{"formula": "AlTi", "sg": "P4/mmm, #123", "case": "C at a vacancy trap on the Al sublattice, carbon with 4 Ti and 1 Al in its coordination shell", "xc": "r2SCAN+rVV10 on rescaled r2SCAN geometries", "remark": "not checked against measurements; run without spin, though r2SCAN would give the crystal moments", "ZPE-uncorrected E_bind(C_i–vacancy) with attraction taken as positive [eV]": 0.20, "C–vacancy binding energy (relative to interstitial C, positive for attraction, with r2SCAN ZPE correction) [eV]": 0.21}
{"formula": "trimethyl(pyrrolidino)silane adsorbed on Ru(0001), with a quarter layer of O in hcp hollows (2×2)", "case": "coverage 0.99 × 10¹⁴ cm⁻², molecular state", "xc": "vdW-DF2", "remark": "not checked against measurements", "adsorbate binding energy Eb (more negative = stronger binding) [eV]": -0.97}
{"formula": "cubic Laves phase Ni2La", "case": "geometry optimized at the r²SCAN level", "xc": "HSE06 + Boltzmann transport with a constant mean free path", "remark": "the same calculation in r2SCAN missed its lab check", "ordinary low-field Hall coefficient RH at 295 K (negative for electrons) [×10⁻¹⁰ m³/C]": 3.67}
{"formula": "V_O defect in amorphous In-Ga oxide, In/Ga = 1/2", "case": "sample #1, 180 atoms", "xc": "HSE06 + transition-state theory with r2SCAN prefactors", "remark": "a learned potential made the glass; not checked against measurements; a lower path may be missing", "base-10 logarithm of the defect diffusivity in cm²/s at 100 °C, Fermi energy at the conduction band edge, with trapping at charge 0": -18.0, "base-10 logarithm of the defect diffusivity in cm²/s at 200 °C, Fermi energy at the conduction band edge, with trapping at charge 0": -14.2, "base-10 logarithm of the defect diffusivity in cm²/s at 300 °C, Fermi energy at the conduction band edge, with trapping at charge 0": -11.7, "base-10 logarithm of the defect diffusivity in cm²/s at 400 °C, Fermi energy at the conduction band edge, with trapping at charge 0": -10.0}
{"formula": "OH-covered (0001) face of α-Al2O3 bearing 15.3 bridging OH groups per square nanometre", "case": "ordered monolayer of the silanetriol C12H28O3Si (O-H* + R-Si(OH)3 → O-Si(OH)2R* + H2O, R = dodecyl), molecules packed at 5.11 per nm², 1 to a cell", "xc": "r2SCAN+rVV10 on rev-vdW-DF2 geometries", "remark": "this kind of calculation missed its lab check; such changes were mostly too negative; the silanes aren't cross-linked", "WF shift vs. uncoated substrate (flat-band vacuum-level step) [eV]": 1.07}
{"formula": "C_Rh defect 4.0 Å below the Rh(110) surface", "case": "C moves off-site on relaxation", "xc": "rev-vdW-DF2", "height of the carbon atom over the uppermost atoms of the pristine surface [Å]": -5.18, "off-center displacement of C [Å]": 1.77, "minimum C–Rh interatomic distance [Å]": 1.96, "C Bader charge [e]": -0.44, "largest atomic displacement in the host lattice [Å]": 0.11}
{"formula": "Ir/o-Hf0.5Zr0.5O2/Ir stack in short circuit ((001)-oriented Pca2_1 film, (111)-oriented metal)", "case": "8 cation layers, ordered cation arrangement, fcc iridium pseudomorphic to the film, single ferroelectric domain, abrupt junctions, P relative to centrosymmetric cubic fluorite", "xc": "HSE06 band edges on the r2SCAN+rVV10 line-up", "remark": "this method missed its lab check; the electrode is strained by up to 6.7%", "electron SBH at the interface on the tail side of the polarization vector [eV]": 3.29, "EC − EF at the interface that the polarisation points towards [eV]": 3.40, "p-type Schottky barrier with polarisation pointing away from the interface [eV]": 2.51, "Φp (P pointing toward the interface) [eV]": 2.40}
{"formula": "wurtzite GaN with Si on 18.8% of the cation sites and compensating vacancies on 6.25% of the cation sites", "case": "stress-free, one quasi-random Ga36Si9N48 cell, single domain", "xc": "r²SCAN", "remark": "not checked against measurements", "stiffness matrix element C11 [GPa]": 346, "stiffness matrix element C12 [GPa]": 121, "stiffness matrix element C13 [GPa]": 87, "stiffness matrix element C33 [GPa]": 372, "stiffness matrix element C44 [GPa]": 96}